Simulation summary

According to r²SCAN, Gd₂Pt₁₅In₃ [R-3m, no. 166] has a magnetization M of 0.7 μB/atom.

At the r²SCAN level, LuRu₂Ge₂ [I4/mmm, no. 139] shows a magnetization M of 0.0 μB/atom.

At the r2SCAN+U level, CsFe2O4 [P-1] shows a ΔHf of -1.6 eV atom⁻¹.

At the r²SCAN level, Re₅RuB₂ [Cm, no. 8] shows a magnetization M of 0.0 μB/atom.